Simulation summary

With r²SCAN+rVV10, we obtain for amorphous Ti62Pb38 oxide (remark: a learned potential made the glass; this method failed its lab check; its conductivities tend to be low) an Allen-Feldman thermal conductivity at 600 K of 0.788 W/m·K.
Calculations on amorphous Hf63Ti27Ta10 oxide with r²SCAN+rVV10 (remark: a learned potential made the glass; this method failed its lab check; its conductivities tend to be low) yield an Allen-Feldman thermal conductivity at 600 K of 1.02 W/m·K.
Calculations on a-Ga13Si7Sb50S30 (at.%) with r²SCAN+rVV10 (remark: a learned potential made the glass; the alloy has partly unmixed; this method failed its lab check; its conductivities tend to be low) yield an Allen-Feldman thermal conductivity at 600 K of 0.161 W/m·K.
Calculations on amorphous La32Zr29Mg21Hf18 oxide with r²SCAN+rVV10 (remark: a learned potential made the glass; this method failed its lab check; its conductivities tend to be low) yield an Allen-Feldman thermal conductivity at 100 K of 0.406 W/m·K, an Allen-Feldman thermal conductivity at 150 K of 0.567 W/m·K, an Allen-Feldman thermal conductivity at 200 K of 0.681 W/m·K, an Allen-Feldman thermal conductivity at 250 K of 0.760 W/m·K, an Allen-Feldman thermal conductivity at 400 K of 0.880 W/m·K and an Allen-Feldman thermal conductivity at 500 K of 0.915 W/m·K.